Q: What does PET-OMat-S (machine-learned potential) give for PdPt3 in Pm-3m?
A: The formation energy is 0.0 eV per atom.

Task: estimate the DFT (PBEsol) result for rhombohedral Zr3Te2S in R32 (remark: doubtful: it includes the strain energy of another functional's geometry).
Answer: formation energy -1.1 eV per atom

Q: What does optB88-vdW give for NbMoS4 in Cm (remark: doubtful: it includes the strain energy of another functional's geometry)?
A: The formation energy is -1.1 eV per atom.

In the lab, CoSi (FeSi type, P213) shows a formation enthalpy of -24 kcal/mol, or -0.52 eV/atom.
Task: estimate the MACE-MPA-0 (machine-learned potential) result for CsCl-type CoSi in Pm-3m.
Answer: formation energy -0.4 eV per atom

Q: What does r2SCAN+SOC give for rhombohedral Hg2Zn8SeS5Te4 in R3m (remark: doubtful: it includes the strain energy of another functional's geometry)?
A: The formation energy is -0.6 eV per atom.

Q: What does DFT-LDA give for costibite CoSbS in Pmn21?
A: The formation energy is -0.5 eV per atom.

Q: What does rev-vdW-DF2 give for monoclinic WMo3SeTe7 in Pm (remark: doubtful: it includes the strain energy of another functional's geometry)?
A: The formation energy is -0.1 eV per atom.

In the lab, TiO2 (phase not stated) shows a formation enthalpy of -944.7 kJ/mol (298 K).
Task: estimate the DFT (PBEsol) result for titanium(IV) oxide(B).
Answer: formation energy -3.2 eV per atom

Q: What does PBE+D3 give for monoclinic Cd3SSeTe in Cm (remark: doubtful: it includes the strain energy of another functional's geometry)?
A: The formation energy is -0.6 eV per atom.

Task: estimate the PET-OMat-S (machine-learned potential) result for WRuSi in P-62m.
Answer: formation energy -0.2 eV per atom

Task: estimate the DFT (PBEsol) result for fergusonite yttrium orthoniobate in C2/c.
Answer: formation energy -3.3 eV per atom

Task: estimate the DFT (PBE) result for tetragonal CoAg in P4/nmm (remark: doubtful: it includes the strain energy of another functional's geometry).
Answer: formation energy 0.3 eV per atom

Q: What does PBE+D3(BJ) give for monoclinic Hf2SSe3 in C2/m?
A: The formation energy is -1.4 eV per atom.

Task: estimate the PET-OMat-S (machine-learned potential) result for orthorhombic GaAlP2 in Pmc21.
Answer: formation energy -0.5 eV per atom

Task: estimate the MACE-MPA-0 (machine-learned potential) result for monoclinic Si5Ge3 in Cm.
Answer: formation energy 0.1 eV per atom

Task: estimate the MACE-MPA-0 (machine-learned potential) result for orthorhombic NiGe in Pnma.
Answer: formation energy -0.3 eV per atom